Calculated properties

Q: What does r2SCAN+rVV10 give for the (201̄) TiHf₂Se₄ surface in #12?
A: The work function φ is 3.88 eV.